Computed values

Within LDA + Kubo-Greenwood on PBEsol geometries, randomly placed Ti atoms on Mo sites in Mo [Im-3m] (12.0 per 100 lattice sites, atoms at rest, averaged over directions) is found to have a residual resistivity of 8.7 μΩ cm and a residual resistivity per defect concentration of 0.72 μΩ cm per % of sites.
Randomly distributed substitutional Sn on Al sites in Al [Fm-3m, no. 225] (12.0 per 100 lattice sites, atoms at rest, averaged over directions) was studied in LDA + Kubo-Greenwood on PBEsol geometries, where its residual resistivity equals 3.5 μΩ cm and its residual resistivity per defect concentration equals 0.29 μΩ cm per % of sites.
Randomly distributed substitutional W on Al sites in NiAl [Pm-3m, no. 221] (11.8 per 100 lattice sites, or 24% of the Al sites, atoms at rest, averaged over directions) was studied in LDA + Kubo-Greenwood on PBEsol geometries, where its residual resistivity equals 127 μΩ cm and its residual resistivity per defect concentration equals 11 μΩ cm per % of sites.
Within LDA + Kubo-Greenwood on PBEsol geometries, randomly placed Ar atoms on Ru sites in Ru [P63/mmc] (3.1 per 100 lattice sites, atoms at rest, averaged over directions) is found to have a residual resistivity of 32.3 μΩ cm and a residual resistivity per defect concentration of 10 μΩ cm per % of sites.